Simulation summary

Within r2SCAN meta-GGA, SrGaF5 (P212121) is found to have a m<sub>h</sub>* (∥ a) of 4.9 m_0, a hole effective mass along b of 9.2 m_0 and a m<sub>h</sub>* along c of 16 m_0. Ac<sub>2</sub>C<sub>2</sub>I (C2/c) was studied in r2SCAN+rVV10, where its unscreened Drude plasma frequency ħω_p equals 2.60 eV, its smallest principal Drude plasma energy ħω_p equals 0.53 eV, its lowest volume plasmon energy E<sub>p</sub> equals 10.42 eV, its total solar absorptance of an opaque surface equals 57 %, its T<sub>vis</sub> of a 10 nm film equals 39 % and its width of the photon-energy range with hyperbolic dispersion equals 0.60 eV. C12H10BiBr3N2 (P-1) was studied in r2SCAN+rVV10, where its ratio of bulk to shear moduli (K/G) equals 2.06, its v<sub>l</sub> equals 3.24 km s⁻¹, its transverse acoustic velocity equals 1.76 km s⁻¹, its Debye sound velocity v<sub>D</sub> equals 1.96 km s⁻¹, its characteristic Debye temperature Θ equals 249 K and its amorphous limit of the lattice thermal conductivity equals 0.68 W/m-K. Within r2SCAN meta-GGA, NiRuZnAl (Pmmm) is found to have an avg. Bader vol. (Ni) of 13.9 Å^3, an avg. Bader vol. (Ru) of 19.7 Å^3, an avg. Bader vol. (Zn) of 10.9 Å^3 and an avg. Bader vol. (Al) of 5.6 Å^3. Rh<sub>3</sub>Pt<sub>12</sub>Zn (P4/mmm) was studied in r2SCAN meta-GGA, where its DOS at the Fermi level (SOC included) equals 1.18 per eV per atom and its SOC-corrected cohesive energy equals 5.04 eV/atom. melilite-type Na<sub>2</sub>LiBe<sub>2</sub>F<sub>7</sub> was studied in r2SCAN shifted to the HSE06 gap, where its ordinary-ray index of refraction at a wavelength of 589 nm equals 1.33 and its refractive index n<sub>c</sub> at 589 nm equals 1.32. Within r2SCAN shifted to the HSE06 gap with spin–orbit coupling, RaPb<sub>4</sub>S<sub>5</sub> (Immm) is found to have a zero-frequency electronic refractive index of 3.45, an electronic dielectric constant of 11.9, a 589 nm refractive index of 4.30, a Δn (long-wavelength limit) of 0.144, a birefringence at 589 nm of 0.419 and a direct absorption edge (α = 1 μm⁻¹) of 1.14 eV. Within r2SCAN+rVV10, Ca<sub>6</sub>AlSb<sub>2</sub> (P-62m) is found to have an average Bader charge of Ca of 1.28 e, an average Bader charge of Al of -3.07 e and an average Bader charge of Sb of -2.30 e. MgZnAl<sub>3</sub> (P2<sub>1</sub>/m) was studied in r2SCAN meta-GGA, where its electronic density of states at the Fermi level N(E<sub>F</sub>) equals 0.38 per eV per atom. Within r2SCAN meta-GGA, MoIr<sub>2</sub>Al<sub>8</sub> (Immm) is found to have a plasma frequency ω<sub>p</sub> of 2.79 eV, an rms Fermi velocity ⟨v_F²⟩^(1/2) of 6.01 ×10⁵ m/s, a ρλ of 41.9 ×10⁻¹⁶ Ω m², a min. plasma freq. of 1.33 eV, a largest principal plasma frequency of 4.36 eV and an electrical resistivity times electron mean free path (ρ·λ) for transport along the best axis of 18.2 ×10⁻¹⁶ Ω m². Within HSE06 hybrid DFT, C12H16FeN2O8 (P-1) is found to have a theoretical direct band gap of 2.19 eV. Within r2SCAN meta-GGA, Sr2RuRhSi2 (P-4m2) is found to have an imaginary part of the dielectric constant due to interband transitions at 3 eV of 7.4 and an imaginary part of the dielectric constant due to interband transitions at 5 eV of 4.5. Sc<sub>3</sub>Mg<sub>2</sub>Al (P-3m1) was studied in r2SCAN meta-GGA, where its ε<sub>1</sub> at 633 nm equals -3.9 and its ε″(633 nm) equals 21. Within r2SCAN meta-GGA, CrFe<sub>3</sub>B<sub>2</sub> (Fmm2) is found to have a ⟨μ<sub>spin</sub>(Cr)⟩ including induced moments of 0.55 μ_B. Within r2SCAN+rVV10, Y<sub>5</sub>SnSe<sub>4</sub> (I4/m) is found to have a V<sub>zz</sub> at the Sn nucleus of 2.08 ×10²¹ V/m², an EFG asymmetry parameter η at the Sn site of 0.00, a V<sub>zz</sub> at the Se nucleus of -1.39 ×10²¹ V/m² and an EFG asymmetry parameter η at the Se site of 0.44. Within HSE06 hybrid DFT, Mn<sub>7</sub>F<sub>16</sub> (R-3) is found to have a maximum absolute site-projected moment within Mn spheres of 4.18 μ_B. Na<sub>3</sub>Er<sub>3</sub>ZrS<sub>8</sub> (R-3m) was studied in r2SCAN meta-GGA, where its m<sub>h</sub>* (ab plane) equals 0.62 m_0 and its m<sub>h</sub>* along c equals 5.6 m_0. Within r2SCAN+rVV10, CuNi<sub>2</sub>Te<sub>3</sub> (P2<sub>1</sub>/m) is found to have a plasma frequency ω<sub>p</sub> of 3.22 eV, an rms Fermi velocity ⟨v_F²⟩^(1/2) of 4.00 ×10⁵ m/s, a ρλ of 20.7 ×10⁻¹⁶ Ω m², a min. plasma freq. of 1.88 eV, a largest principal plasma frequency of 4.50 eV and an electrical resistivity times electron mean free path (ρ·λ) for transport along the best axis of 12.0 ×10⁻¹⁶ Ω m². LaRuIn<sub>4</sub> (Pmma) was studied in r2SCAN meta-GGA, where its electronic density of states at the Fermi level N(E<sub>F</sub>) equals 0.38 per eV per atom. Rh3CuAl4 (Pmmm) was studied in r2SCAN meta-GGA, where its unscreened Drude plasma frequency ħω_p equals 4.92 eV, its smallest principal Drude plasma energy ħω_p equals 4.22 eV, its lowest volume plasmon energy E<sub>p</sub> equals 19.75 eV, its negative of the ratio of the real to the imaginary part of the permittivity at 633 nm equals 0.50, its total solar absorptance of an opaque surface equals 40 % and its T<sub>vis</sub> of a 10 nm film equals 36 %. LiCa<sub>2</sub>InCl<sub>6</sub> (R3) was studied in r2SCAN+rVV10 shifted to the HSE06 gap, where its ordinary-ray index of refraction at a wavelength of 589 nm equals 1.85 and its refractive index n<sub>c</sub> at 589 nm equals 1.83. CaEu<sub>2</sub>SbO<sub>6</sub> (P2<sub>1</sub>/c) was studied in r2SCAN meta-GGA, where its V<sub>zz</sub> at the Ca nucleus equals -0.91 ×10²¹ V/m², its EFG asymmetry parameter η at the Ca site equals 0.55, its size of the Ca NMR quadrupolar coupling C<sub>Q</sub> equals 0.896 MHz, its highest NQR transition frequency for Ca equals 0.186 MHz, its V<sub>zz</sub> at the Sb nucleus equals -2.12 ×10²¹ V/m² and its EFG asymmetry parameter η at the Sb site equals 0.69. Within r2SCAN meta-GGA, MgPdIn (I4mm) is found to have a plasma frequency ω<sub>p</sub> of 6.30 eV, an rms Fermi velocity ⟨v_F²⟩^(1/2) of 10.0 ×10⁵ m/s, a ρλ of 12.7 ×10⁻¹⁶ Ω m², a min. plasma freq. of 5.16 eV, a largest principal plasma frequency of 6.80 eV and an electrical resistivity times electron mean free path (ρ·λ) for transport along the best axis of 11.1 ×10⁻¹⁶ Ω m². CaNi<sub>3</sub>Zn<sub>2</sub> (P6/mmm) was studied in r2SCAN meta-GGA, where its size of the Ni NMR quadrupolar coupling C<sub>Q</sub> equals 12.0 MHz, its highest NQR transition frequency for Ni equals 6.01 MHz, its V<sub>zz</sub> at the Zn nucleus equals -7.69 ×10²¹ V/m², its EFG asymmetry parameter η at the Zn site equals 0.00, its size of the Zn NMR quadrupolar coupling C<sub>Q</sub> equals 22.7 MHz and its highest NQR transition frequency for Zn equals 6.81 MHz. Pd4GeSi3 (Pm) was studied in r2SCAN meta-GGA, where its abs. cross section per particle volume (small sphere in water, 400–700 nm) equals 14 μm²/μm³ and its abs. cross section per particle volume (small sphere in water, 700–1350 nm) equals 7.4 μm²/μm³. Within r2SCAN meta-GGA, In<sub>2</sub>Sn<sub>5</sub> (Immm) is found to have a width of the photon-energy range with hyperbolic dispersion of 0.00 eV and an avg. Im ε<sub>inter</sub> for λ from 800 to 2500 nm of 77. Mg<sub>6</sub>AgIn<sub>2</sub> (P-62m) was studied in r2SCAN meta-GGA, where its average Bader charge of Mg equals 1.41 e, its average Bader charge of Ag equals -3.34 e and its average Bader charge of In equals -2.55 e. Within r2SCAN meta-GGA, Ga<sub>4</sub>Al (P4/mmm) is found to have an elastic tensor component C<sub>11</sub> of 78.0 GPa, an elastic tensor component C<sub>12</sub> of 45.7 GPa, an elastic tensor component C<sub>13</sub> of 46.4 GPa, an elastic tensor component C<sub>33</sub> of 118 GPa, an elastic tensor component C<sub>44</sub> of 1.7 GPa and an elastic tensor component C<sub>66</sub> of 10.9 GPa. Within r2SCAN meta-GGA, Sc<sub>2</sub>TiGaC (P4/mmm) is found to have an imaginary part of the dielectric constant due to interband transitions at 3 eV of 16 and an imaginary part of the dielectric constant due to interband transitions at 5 eV of 9.5. Within r2SCAN meta-GGA, MgIr<sub>3</sub>Si<sub>7</sub> (R-3c) is found to have a DOS at the Fermi level (SOC included) of 0.28 per eV per atom and a SOC-corrected cohesive energy of 5.38 eV/atom. Within r2SCAN meta-GGA, Sr<sub>3</sub>In<sub>2</sub>N<sub>4</sub> (C2/c) is found to have an E<sub>hull</sub> of 110 meV/atom, an energy of cohesion of 3.79 eV/atom and a ρ of 5.69 g cm⁻³. TlCuThSe<sub>3</sub> (Cmcm) was studied in r2SCAN+rVV10, where its ratio of bulk to shear moduli (K/G) equals 2.37, its v<sub>l</sub> equals 2.81 km s⁻¹, its transverse acoustic velocity equals 1.46 km s⁻¹, its Debye sound velocity v<sub>D</sub> equals 1.64 km s⁻¹, its characteristic Debye temperature Θ equals 162 K and its amorphous limit of the lattice thermal conductivity equals 0.36 W/m-K.